DFT results

amorphous HfO2 film surface with an areal OH density of 6.7/nm², SiCl4 adsorbed, 1.19 nm² periodic slab model by transition-state theory on rev-vdW-DF2//r2SCAN+rVV10 (remark: not checked against measurements; one patch of a glass that a learned potential made) => Arrhenius activation energy of molecular desorption (250 °C) 1.04 eV, log10 of the rate constant of molecular desorption in s⁻¹ (150 °C) 5.8, log10 of the rate constant of molecular desorption in s⁻¹ (250 °C) 8.2, log10 of the rate constant of molecular desorption in s⁻¹ (350 °C) 9.8, log10 of the rate constant of molecular desorption in s⁻¹ (450 °C) 10.9